Formula & Symmetry & Case & Theory & Remark & Result & measured \\
\hline
Ti2ZrHfGe2Si6 & C2 & - & PBE & doubtful: it includes the strain energy of another functional's geometry & energy of mixing ΔE_mix (reference states: HfTiGeSi3 and ZrTiGeSi3, both in space group C2) 0.004 meV per atom & - \\
GaAlB2N4 & P3m1 & - & PBE & - & calculated lowest direct band-gap energy E_dir 3.651 eV & - \\
B1 silver monochloride & - & (001) slab, 5.6 Å slab & PBE0@PBE & - & electron affinity 3.75 eV & AgCl (Fm-3m): electron affinity 3 eV \\
CaNaHSiO4 & P21 & Li on the Na site, 1 in every 4 substituted & PBEsol & - & ΔE_sub -0.25 eV & - \\
VLaLiO4 & P4/nmm & - & PBE & - & lattice parameter a 3.795 Å; c 11.68 Å; ρ_calc 5.150 g/cm^3; mean nearest-neighbour distance 2.025 Å; separation of the closest pair of atoms 1.750 Å & - \\
ZnCdMg2Te4 & P3m1 & neutral Zn vacancy, 32 atoms per supercell, pure elements as reference & MACE-MPA-0 (machine-learned potential) & - & defect formation enthalpy ΔHf 1.73 eV & - \\
Cd2SSe & R3m & (11-20) slab, 4.2 Å slab & GLLB-SC & - & calculated bandgap energy 3.60 eV & - \\
MoW2S5Se & - & neutral S vacancy (site 3 of 5) in a sheet, 27-atom simulation cell & PBE & doubtful & electron affinity 4.77 eV & - \\
In6Al & - & (100) film, about 12 Å thick & PBEsol & - & work function φ 3.76 eV & - \\
TiNiSi2 & P4/mmm & Zr substituting for Ti, 1 in 8 & PBE & - & density of electronic states g(E) within roughly 0.4 eV on either side of the Fermi level 0.498 states/eV per atom & - \\
BiBr3 & C2/m & sheet, 2 layers & r2SCAN+D3(BJ) & doubtful & directional harmonic mean hole mass ⟨1/mh*⟩⁻¹ 4.177 m_0 & - \\
Ta3Nb3HgSn & R3 & - & SevenNet-l3i5 (machine-learned potential) & - & G_VRH 39.01 GPa; Hill Young's modulus EH 108.9 GPa; highest Γ-point phonon frequency of the simulation cell 189.0 cm-1; energy of mixing ΔE_mix (reference states: Nb6HgSn and Ta6HgSn, both in space group Pm-3) -5.803 meV per atom; Poisson's ratio from the Hill-averaged bulk and shear moduli 0.396; isotropic aggregate VP 4.258 km/s & - \\
W3MoSe8 & P-6m2 & I substituting for Se (site 1 of 4), 1 in 24 & PBE & doubtful & net spin magnetisation per cell 0.000 μ_B; maximum site-projected spin moment 0.000 μ_B & - \\
Si7C6Ge & Imm2 & - & PBE & - & lattice parameter a 3.100 Å; cell parameter along the b axis 23.10 Å; c 4.526 Å & - \\
SnGe3I8 & R-3m & 2D sheet, 1 monolayer & LDA & - & ionization potential (IP) 5.74 eV & - \\
Sn2AuNi & P-3m1 & - & PET-OMat-S (machine-learned potential) & - & heat of formation -0.23 eV/atom & - \\
SrHg & R-3m & - & PBEsol & - & lattice parameter a 5.544 Å; c 6.792 Å; ρ_calc 7.942 g/cm^3; mean nearest-neighbour distance 3.395 Å; average nearest-neighbor distance around Sr (CN = 8) 3.395 Å & - \\
NiFe2 & I4/mmm & (110) slab, 8.8 Å slab & PBEsol & - & net magnetic moment μ 2.02 μB per atom & - \\
MoWS3Se & P3m1 & Cl on the S site (site 2 of 3), doped with 16.7% chlorine & PBE+D3(BJ) & doubtful & net spin magnetisation per cell 0.113 μ_B; maximum site-projected spin moment 0.077 μ_B & - \\
GaSb3SeTe5 & Pm & - & PBE+SOC & doubtful: it includes the strain energy of another functional's geometry & heat of formation -0.16 eV/atom & - \\
Ca2NI & R-3m & (11-20) slab, 7.5 Å slab & PET-OMat-S+D3(BJ) (machine-learned potential) & - & specific surface energy 0.77 J/m^2 & - \\
barium metatitanate & Pm-3m & vanadium on the Ti site, doped with 25% vanadium & LDA & doubtful: the moment doesn't fit the electron count, so bands are partly filled on this k-mesh & calculated largest Eg near the Fermi energy 1.419 eV; calculated energy gap between occupied and unoccupied states 0.000 eV & undoped BaTiO3 (Pm-3m): band gap 3.41 eV (thermal gap from high-temperature equilibrium conductivity (above 600 C), conductivity minimum vs PO2) \\
Ga2SeS & Cm & - & PBE+D3(BJ) & - & lattice parameter a 31.95 Å; cell parameter along the b axis 3.685 Å; c 6.373 Å; ρ_calc 4.525 g/cm^3; mean nearest-neighbour distance 2.393 Å; β angle of the conventional unit cell 101.5 deg & - \\
D023 zirconium trialuminide & - & (100) slab, 6.0 Å slab & r2SCAN & - & density of electronic states g(E) within roughly 0.2 eV on either side of the Fermi level 0.612 states/eV per atom & - \\
Zn3MgO4 & Amm2 & - & PBEsol & - & volume per atom 12.4 Å³/atom & - \\
MoRu & P-6m2 & (11-20) surface, 4.2 Å film & r2SCAN & - & density of electronic states g(E) within roughly 0.2 eV on either side of the Fermi level 1.167 states/eV per atom & - \\
WMoSi4 & Cmmm & - & PBEsol & - & G_VRH 195.3 GPa; Hill Young's modulus EH 455.2 GPa; Poisson's ratio from the Hill-averaged bulk and shear moduli 0.165; isotropic aggregate VP 7.735 km/s; transverse elastic wave velocity in the polycrystal 4.899 km/s; Debye temperature derived from elastic moduli 676.6 K & - \\
Al2PN & P-4m2 & - & PBEsol & - & volume per atom 14.8 Å³/atom & - \\
Mo4Nb3 & C2/m & (001) slab, 21.3 Å slab & PBE & - & specific surface energy 2.92 J/m^2 & - \\
NiCo2Si6 & P-3m1 & (11-20) slab, 5.6 Å slab & PBEsol & - & work function φ 4.90 eV & - \\
TiGeO4 & P63mc & - & PET-MAD-S 1.6 (machine-learned potential) & - & volume per atom 22.5 Å³/atom & - \\
Ge9Si & R3m & - & GFN1-xTB (tight binding) & - & calculated energy gap between occupied and unoccupied states 0.060 eV & - \\